Calculated properties

interstitial hydrogen near the interface between GeO2 and Ge(111), 1.5 Å into the amorphous GeO2 from interface 1, bonded to 1 O at charge +1, bonded to 1 O at charge -1, Fermi level at the VBM of Ge, against H2 molecules / r2SCAN (remark: one site in one model; the H stays a proton, with its electrons on the stack's own atoms; not checked against measurements) / defect formation energy in charge state 0 0.36 eV / defect formation energy in charge state -1 0.77 eV